DFT results

BaTiO3 (P4mm), tetragonal perovskite structure, in tension along [100], other stresses relaxed by DFT-r2SCAN (remark: in r2SCAN the structure is unstable, or nearly so, even before it's strained) → lateral strain in the [010] direction at 30% elongation -4.4 %, lateral strain in the [010] direction at 32.5% elongation -4.7 %
β-Ga2O3 (C2/m) with I on 2.78% of the O sites (1.6×10²¹ cm⁻³), periodic array of neutral dopants, site beside 3 Ga (1 of them tetrahedral), at the undoped r2SCAN lattice, no spin-orbit coupling by TASK on r2SCAN geometries (remark: not checked against measurements; forms that distort the whole host were lower; the valence band edge is ill-defined) → calculated mean energy of the lowest impurity band in the gap (above the valence band edge) 0.45 eV, calculated bottom of the lowest impurity band in the gap (above the valence band edge) 0.20 eV, calculated top of the lowest impurity band in the gap (above the valence band edge) 0.70 eV, filling of the lowest impurity band in the gap 100 %, share on I of the lowest impurity band in the gap 35 %, share on I's neighbors of the lowest impurity band in the gap 5 %
polar o-ZrO2 with 6.25% of the cations replaced by Y and 1.56% of the O sites left vacant as compensation, (111) film, equibiaxial strain +1%, one SQS realization, cell contents Zr30Y2O63 by DFT (LDA) (remark: not checked against measurements) → ε_r^S (static, mean) 26.5, static relative permittivity ε_r along the film normal at constant strain 26.3, direction-averaged optical permittivity 5.40, ε_aa(0) at fixed strain, a being the long axis 21.8, ε_22^S (static) 27.7, clamped static relative permittivity along the polar axis c 30.1
ligand exchange reaction [TiF(OH)(H2O)4]²⁺ + HF → [TiF2(H2O)4]²⁺ + H2O in water by ωB97M-V/SMD//B3LYP-D4 with 12 explicit outer waters (remark: not checked against measurements, and ωB97M-V/SMD's mean absolute error on binding constants is 1.8 log units; a structure keeps a stray imaginary mode) → logarithm of the equilibrium constant (log_10 K) at 25 °C 0.8, standard reaction Gibbs energy at 25 °C -4.3 kJ/mol